{"formula": "MoO₂Cl₂(ads) → MoO₂Cl(ads) + Cl(ads) on Mo(321) at a H precoverage of 10.8 nm⁻²", "case": "1.11 nm² cell", "xc": "harmonic transition-state theory on rev-vdW-DF2", "remark": "this method missed its lab check on clean surfaces' barriers; the layer rearranges into a higher form than its reference, and a lower one may exist; may be too fast, as any rise to the separated fragments isn't counted", "log10 of the reactive sticking coefficient at 300 °C, neglecting site blocking by the layer": 0.0}
{"formula": "amorphous InGaZnO4 (cooled at 270 K/ps)", "case": "Ga atom (bonded to 5 O; to 4 O without the defect; 2.95 Å from the defect) at interstitial H (charge -1; as a hydroxyl; nearest metals Zn at 2.6 Å, In at 2.7 Å, In at 2.7 Å, In at 2.7 Å and In at 2.9 Å)", "xc": "HSE06 on r2SCAN geometries", "remark": "such values missed their lab check; a learned potential made the glass; it may ionize in a larger cell; metals trap two of the electrons, and in HSE06 such forms are almost never as stable as charge +1; the sign means little, as η is near 1", "gallium-71 quadrupolar coupling C_Q [MHz]": -16.5}